PBEsol+SOC gives ZnIrBa2O6 (Fm-3m, #225) (biaxially strained by +2% in the (001) plane, cell otherwise fixed) (remark: not the ground state) a density of states within about 0.2 eV of the Fermi energy of 0.471 states/eV per atom, a maximum atom-resolved spin moment of 0.924 Bohr magnetons and a largest magnitude of the atomic orbital moment μL of 0.090 Bohr magnetons.
HSE06 gives Ni3NCl2I (Pm, #6) (remark: doubtful) a calculated Eg of 1.10 eV.
r2SCAN gives CuScSi (P6_3/mmc, #194) a calculated Eg of 0.00 eV.
r2SCAN predicts that YRu2GeSi (I4mm) (+1% biaxial strain in the (001) plane) (remark: doubtful: the average over energy may be far from the value at the Fermi level itself, and can even change the other way) has a density of states within about 0.2 eV of the Fermi energy of 0.441 states/eV per atom.